We ran r2SCAN+rVV10 on the reaction Sn-O-H* + AlMe3 → Sn-O-AlMe2* + CH4 (next cycle's ligand exchange; following O-H* + SnCl4 → O-SnCl3* + HCl and then O-SnCl3* + H2O → O-SnCl2(OH)* + HCl and then O-SnCl2(OH)* + H2O → O-SnCl(OH)2* + HCl and then O-SnCl(OH)2* + H2O → O-Sn(OH)3* + HCl; the grafted Sn is bonded to one O and one OH of the surface) on (101) face of α-cristobalite (SiO2) bearing 4.9 single silanols (≡Si–OH) per square nanometre (1.63 nm² cell) (remark: the starting surface has a lower form) and found that its H-C distance at the transition state (a bond that the reaction forms) is 1.38 Å, its Al-O distance at the transition state (a bond that the reaction forms) is 3.07 Å, its O-H distance at the transition state (a bond that the reaction breaks) is 1.26 Å, its Al-C distance at the transition state (a bond that the reaction breaks) is 2.12 Å and its lower bound on the transition state's imaginary frequency is 1016 cm-1.